Simulation summary

palladium silicide (Pd2Si) (P-62m), helium at an interstitial site (He_i), under 1 bar of He, if no compound forms
functional: r2SCAN
remark: not checked against measurements
common logarithm of the equilibrium He-to-host atom ratio in solid solution at 100 °C: -37.7
common logarithm of the equilibrium He-to-host atom ratio in solid solution at 400 °C: -23.8
common logarithm of the equilibrium He-to-host atom ratio in solid solution at 800 °C: -17.4

TiAl3 (I4/mmm), interstitial He, under 1 bar of He, if no compound forms
functional: r2SCAN+rVV10 on rescaled r2SCAN geometries
remark: not checked against measurements
common logarithm of the equilibrium He-to-host atom ratio in solid solution at 100 °C: -54.3
common logarithm of the equilibrium He-to-host atom ratio in solid solution at 400 °C: -33.1
common logarithm of the equilibrium He-to-host atom ratio in solid solution at 800 °C: -23.2